| Crystal | Space group | Case | Theory | Remark | Result | experiment |
|---|---|---|---|---|---|---|
| YGe2NbO6 (010) | #38 | 6.2 Å film | HISS | - | computed electronic band gap 4.46 eV | - |
| Hf2Mo3Si4 | #14 | - | PET-OMAD-S (machine-learned potential) | - | incompressibility 185 GPa | - |
| chalcopyrite AgAlS2 | #122 | Pt_Al, 1 in 10 | TASK | - | computed largest energy gap near the Fermi level 2.189 eV; computed electronic gap between occupied and empty levels 0.485 eV | undoped AgAlS2 (chalcopyrite, I-42d): band gap = 3.13 eV |
| InGeS3 | #162 | nanosheet, 1 layer | LDA | - | electron affinity χ 4.72 eV | - |
| GdNi2 | #227 | Lu_Gd, 1 in 8 | TM | doubtful | DOS near EF (about ±0.4 eV) 0.662 states/eV per atom; spin polarization P close to the Fermi level 1.26 %; total spin moment per cell 7.013 Bohr magnetons; maximum local spin moment 6.783 Bohr magnetons | - |
| Sc3O | #182 | - | r²SCAN | - | ΔHf -1.58 eV per atom | - |
| TaMoS2Se2 | #156 | - | rVV10 | - | DOS near EF (about ±0.4 eV) 0.370 states/eV per atom | - |
| Fe5B2Si | I4/mcm | - | HSE | - | DOS near EF (about ±0.4 eV) 0.272 states/eV per atom; spin polarization P close to the Fermi level -28.16 %; maximum local spin moment 2.922 Bohr magnetons | - |
| Mg2GaBiO6 | #146 | - | HSE | - | computed largest energy gap near the Fermi level 2.972 eV; computed electronic gap between occupied and empty levels 2.657 eV | - |
| MgLa4Cu | #123 | Au_Mg, 11.1% Au | r²SCAN | - | a-axis lattice constant 3.784 Å; lattice parameter c 12.85 Å; mean distance between the dopant and its 12 nearest neighbours 3.500 Å; change in average atomic volume -0.924 % | - |
| Ba2Rh | P-3m1 | - | HSEsol | - | DOS near EF (about ±0.4 eV) 0.542 states/eV per atom | - |
| ZrAuZn2 | #216 | - | HSE | doubtful: it includes the strain energy of another functional's geometry | ΔHf -0.37 eV per atom | - |
| YHfP2 (11-20) | #166 | 5.7 Å film | GGA-PBEsol | - | specific surface energy 1.74 J m-2 | - |
| Mg3Zn5Se4Te4 | Pm | Sb substituting for Te (site 3 of 4), 1 in 8 | r²SCAN | doubtful | substitutional energy 1.91 eV | - |
| Si11C | #115 | C_i[0], 48-atom cell, Si-rich | GGA-PBEsol | - | formation energy 1.60 eV | - |
| Ti3Ni (001) | #63 | 6.1 Å film | GGA-PBEsol | - | DOS near EF (about ±0.2 eV) 1.637 states/eV per atom | - |